First-principles data

adsorbate-free W(110), surface W atom (bonded to 10 W, and to O of the adsorbate; level with the adsorbate-free surface's top heavy atom; one of 2 alike) beside reacted CO2 (split into CO (on W) and O (on W)), coverage = 0.88/nm2 by r2SCAN+rVV10 (remark: other products may be lower) → minimum W–W bond length 2.67 Å, largest bonded W–W distance 3.17 Å, substrate–adsorbate bond distance d(W–O) 2.04 Å